Simulation summary

| Formula | Space group | System | Theory | HSE06+G0W0 offset of the lowest empty d level above the conduction band minimum [eV] |
|---|---|---|---|---|
| Ni2Mn3O8 | C2/m | start: HSE06 | spin-polarised G₀W₀@HSE06 | 0.00 |